Calculations on a (11-1)-oriented monoclinic MgHf4N2S4 surface (space group P2/m, monoclinic) with r2SCAN meta-GGA yield a surface energy of 0.95 J/m².

Calculations on the (001) surface of CaCu2O4 (space group I41/a) with r2SCAN+U+rVV10 yield a surface energy of 1.65 J/m².

With r2SCAN meta-GGA, we obtain for a (301)-oriented filled skutterudite KRu4Sb12 surface a surface energy of 0.86 J/m².

Calculations on a (211)-oriented tetragonal B2AsP surface (space group P-4m2, tetragonal) with r2SCAN+rVV10 (remark: may be polar) yield a surface energy of 2.06 J/m².

Calculations on a (213)-oriented tetragonal Fe3Te4 surface (space group I-42m, tetragonal) with r2SCAN meta-GGA yield a surface energy of 0.20 J/m².

Calculations on a (114)-oriented tetragonal Th5Ag2Sb surface (space group I4/mcm, tetragonal) with r2SCAN+rVV10 yield a surface energy of 1.34 J/m².

Calculations on the (001) surface of Rb3GdHf2O4N2 (space group C2/m) with r2SCAN meta-GGA yield a surface energy of 0.51 J/m².

With r2SCAN meta-GGA, we obtain for a (001)-oriented tetragonal HfRuIrIn surface (space group P42/mmc, tetragonal) a surface energy of 2.46 J/m².

With r2SCAN meta-GGA, we obtain for a (101)-oriented monoclinic TaReO6 surface (space group P21, monoclinic) (remark: perhaps lowered by a distortion) a surface energy of 0.72 J/m².

Calculations on a (0001)-oriented rhombohedral Ca2BiNbO6 surface (space group R3, rhombohedral) with r2SCAN meta-GGA yield a surface energy of 0.98 J/m².

Calculations on a (10-11)-oriented rhombohedral Ba4HfO6 surface (space group R-3c, rhombohedral) with r2SCAN meta-GGA yield a surface energy of 0.84 J/m².

With r2SCAN meta-GGA, we obtain for a (11-24)-oriented hexagonal ScMo3N6 surface (space group P63/mcm, hexagonal) a surface energy of 2.78 J/m².

Calculations on a (112)-oriented triclinic BiHf4Zr3O16 surface (space group P1, triclinic) with r2SCAN meta-GGA yield a surface energy of 1.10 J/m².

Calculations on a (0001)-oriented rhombohedral Ce2Os3Si surface (space group R-3m, rhombohedral) with r2SCAN meta-GGA yield a surface energy of 1.55 J/m².

With r2SCAN meta-GGA, we obtain for a (130)-oriented orthorhombic B6AsP5 surface (space group C222, orthorhombic) a surface energy of 1.99 J/m².

Calculations on a (311)-oriented cubic MgWO4 surface (space group P-43m, cubic) with r2SCAN meta-GGA (remark: may be polar) yield a surface energy of 0.71 J/m².

Calculations on a (211)-oriented tetragonal La8Pd9Se12 surface (space group I-42d, tetragonal) with r2SCAN meta-GGA (remark: may be polar) yield a surface energy of 0.72 J/m².

With r2SCAN meta-GGA, we obtain for a (11-23)-oriented rhombohedral Mn3FeCo4Sb2 surface (space group R-3m, rhombohedral) a surface energy of 1.83 J/m².

Calculations on the (11-1) surface of Ag13Zn2 (space group P-1) with r2SCAN meta-GGA yield a surface energy of 0.94 J/m².

With r2SCAN+rVV10, we obtain for a (11-1)-oriented monoclinic GdHg11PSe4S7 surface (space group Pc, monoclinic) a surface energy of 0.37 J/m².

With r2SCAN meta-GGA, we obtain for the (110) surface of FeRh3 (space group Pm-3m) a surface energy of 2.41 J/m².

Calculations on the (011) surface of SrLaMgSbO6 (space group Pc) with r2SCAN meta-GGA yield a surface energy of 1.53 J/m².

Calculations on a (011)-oriented orthorhombic RbCuZrS3 surface (space group Cmcm, orthorhombic) with r2SCAN meta-GGA yield a surface energy of 0.47 J/m².

With r2SCAN+rVV10, we obtain for the (10-11) surface of skutterudite Sn3Ir2Se3 (space group R-3) a surface energy of 1.15 J/m².